{"compound": "La3BiO7", "space_group": "Cmcm", "method": "hybrid DFT (HSE06)", "magnetic moment per atom [μ_B/atom]": 0.00}